Computed values

monoclinic HfO2 in P21/c, S on O's site next to W on Hf's site, charge +1, spin 1/2, on the O site with 4 Hf at a mean 2.20 Å, about C1 symmetry, nucleus: O with 1 W at 1.86 Å and 2 Hf at 2.12 to 2.21 Å, 1.86 Å from the atom with the most spin | r²SCAN on HSE06 geometries | ¹⁷O quadrupolar coupling constant CQ: 2.42 MHz | net spin within the atom's Voronoi cell: 0.041 electrons
(101)-oriented alpha-cristobalite SiO₂ with 4.9 Q3 Si-OH surface sites per nm², band of the Si-O stretch of OH bonded to Si (mixed with the bend of OH bonded to Si; the lower in wavenumber of 2 such; one mode per cell) at the reacting site after the step O-HfCl3* + H2O → O-HfCl2(OH)* + HCl (earlier: HfCl4 binds at O-H and loses Cl as HCl), 1.6 nm² cell | rev-vdW-DF2 (remark: the product may have lower forms) | average length of the stretching bonds: 1.628 Å
CuAu-I ordered In₀.₅Ga₀.₅As in P4̄m2, Te_As, an ordered alloy, in its lowest form at each charge | r²SCAN (remark: not checked against measurements) | lowest principal value of the force dipole tensor at defect charge q = +1, Fermi level at the top of the valence band (positive when it dilates the crystal): 4.4 eV | median eigenvalue of Pij for q = +1 and EF = Ev (positive = lattice expansion): 6.1 eV | largest principal value of the elastic dipole tensor in charge state +1 with the Fermi level at the VBM (positive for lattice expansion): 7.8 eV
hydroxylated alpha-Al₂O₃ (0001) surface with 15.3 bridging OH groups per square nanometre, reaction (O)2AlEt* + H2O → (O)2Al(OH)* + C2H6 (co-reactant's ligand exchange; following O-H* + AlEt3 → O-AlEt2* + C2H6 and then O-H* + O-AlEt2* → (O)2AlEt* + C2H6; the grafted Al is bonded to two O and one OH of the surface), 1.37 nm² cell | r²SCAN+rVV10 (remark: this method missed its lab check on barriers) | forward reaction barrier from the adsorbed state: 1.04 eV | ΔE‡ measured from the infinitely separated reactants: 0.37 eV | reverse reaction barrier relative to the adsorbed product state: 2.21 eV
decomposition of SiI₃* into SiI₂* and I* over Ni/Si-terminated NiSi(010) (lattice constants ordered b < a < c) | RPBE//rev-vdW-DF2 (remark: an adsorbate has partly split) | ETS − EIS, with the adsorbed reactant as initial state: 0.13 eV
Ge(111) whose top-layer Ge atoms each carry one Br, etch step (*Ge)2GeBr2 + H2O(g) → (*Ge)GeBr2(OH) + *GeH (H2O breaking the Ge-Ge back bond; once the site has reacted with 1 Br2), 1.25 nm² cell | r²SCAN+rVV10 (remark: not checked against measurements; an adsorbed atom starts beneath the surface; includes the strain of a crowded layer; other bonds change too) | reaction energy from the separated reactants to the product: -2.47 eV
GaN, Nᵢ–Mn_Ga, charge 0, spin 5/2, about C1 symmetry | HSE06 (remark: a state with opposed spins is lower; not HSE06's ground state) | total spin-up minus spin-down population of the Ga atoms: 0.14 electrons | total spin-up minus spin-down population of the Mn atoms: 3.90 electrons | total spin-up minus spin-down population of the N atoms: 0.96 electrons
interface model of orthorhombic Hf₀.₅Zr₀.₅O₂(100) on a-SiO₂, O atom (bonded to 2 Si at 1.69 to 1.74 Å, 1 Hf at 2.58 Å and 1 Zr at 2.61 Å; 3.3 Å from the defect's centre; 0.3 Å into the amorphous SiO2 from the interface) at an O vacancy with added Cl (charge +3; 0.5 Å into the amorphous SiO2 from the interface) in a stack | PBEsol ΔSCF on HSE06 geometries (remark: atoms' shifts narrowly missed their lab check; one small model of the interface; the alloy is an ordered stand-in) | O 1s binding energy shift with respect to the same atom without the defect: 0.51 eV | initial-state component of the O 1s CLS vs. the same atom in the defect-free cell: 0.64 eV | core-hole screening contribution to the O 1s shift with respect to the same atom in the absence of the defect: -0.13 eV
an extra Bi atom in amorphous Ni60Nb40, relaxed from the largest voids, mean over sites | r²SCAN (remark: a learned potential made the glass) | Bi Bader charge at the local minimum: -0.27 e | Bader atomic volume of Bi in the relaxed resting position: 20.9 Å3 | Bi magnetic moment at the energy minimum: 0 Bohr magnetons | d_min(Bi–X) at rest, X = any neighbouring atom: 2.52 Å
gas-phase reaction Hf(OMe)3(OiPr) → Hf(OMe)3 + OiPr | a collision-limit estimate on ωB97M-V//PBE0-D3(BJ) (remark: not checked against measurements) | log₁₀ of the upper-bound high-pressure-limit rate coefficient in s⁻¹ at 200 °C: -34.6 | log₁₀ of the upper-bound high-pressure-limit rate coefficient in s⁻¹ at 300 °C: -25.0 | log₁₀ of the upper-bound high-pressure-limit rate coefficient in s⁻¹ at 400 °C: -18.3
Ta in Im-3m, Au on Ta's site at the 1/2⟨111⟩ screw dislocation, Burgers vector 1/2⟨111⟩, line along ⟨111⟩, one defect per 8.5 Å of line | RPBE on PBEsol geometries (remark: the same calculation in r2SCAN missed its lab check; only the best place tried, as it's hardly bound or is repelled) | defect–dislocation binding energy, positive for attraction: -0.05 eV
three-step thermal ALD of NiAl on Al/Ni-terminated NiAl(110) (NiCp(NO) pulse, then AlCl₃, then H₂), doses: 10 Pa for 2 s then 100 Pa for 10 s then 100 Pa for 10 s, with 5 s purges | a mean-field microkinetic model on r²SCAN+rVV10//rev-vdW-DF2 (worse than guessing on published processes) (remark: this model missed its lab check; the model has no sink for the precursor's carbon, so any that stays limits growth; saturation is unsure, as dense layers rebuild the surface; no growth of NiAl, with solid Al2O3 favoured; that may be false, as this functional puts deposition too far uphill) | net Al loading per cycle at T = 200 °C: 0.00 atoms/nm² | net Ni loading per cycle at T = 200 °C: 0.00 atoms/nm²